Calculated properties

Q: What does DFT (r2SCAN) give for Sr4Ta2S9 (P2/c)?
A: The bulk modulus B is 47 GPa.